Within r²SCAN molecular dynamics, the recoil ejection of Cl from the surface of a-Si<sub>3</sub>N<sub>4</sub> with NH<sub>2</sub> and NH (reconstructed) + 0.9 HCl nm⁻² (outward normal impulse on the chlorine atom, bound to 1 surface silicon atom and recessed 0.42 Å from the highest atom, recoil energy 6.127 eV, one trajectory in a 1.16 nm² cell at 0 K) (remark: the fragment may still share charge with the slab where its flight was stopped; a learned potential made the glass) is found to have a peak retarding force on the recoiling chlorine atom of 2.55 eV/Å, a height of the Cl atom above its initial position when the force peaks of 0.57 angstrom, a polar emission angle as the Cl comes clear of the surface of 8 degrees, an E<sub>∥</sub> of Cl as it clears the surface of 0.04 eV, a total kinetic energy of the slab atoms at the moment the Cl comes clear of 0.14 eV and a maximum substrate atom displacement at the moment of Cl escape of 0.37 angstrom.